r2SCAN meta-GGA predicts that PdAg8Au3 [P2/m] has a formation energy of -0.07 eV per atom.
r2SCAN meta-GGA predicts that lutetium scandate [#185] has a formation energy of -3.81 eV per atom.
r2SCAN+rVV10 gives Rb₂CeThSe₄ [#10] a formation energy of -1.89 eV per atom.
r2SCAN meta-GGA gives Fe₃Co₄Ge₂ [#164] a formation energy of -0.16 eV per atom.